{"compound": "single Ru adatom on Cu(100) with Al in a quarter of its top layer", "method": "RPBE", "remark": "not checked against measurements; a lower route may have been missed; the added element's arrangement is assumed", "hopping diffusion barrier in the easiest direction [eV]": 0.956, "barrier for exchange with a surface atom [eV]": 0.672}
{"compound": "a single Mo adatom on Ru(0001) under 1.5% of biaxial compression", "method": "PBEsol", "remark": "not checked against measurements", "hopping diffusion barrier in the easiest direction [eV]": 0.583}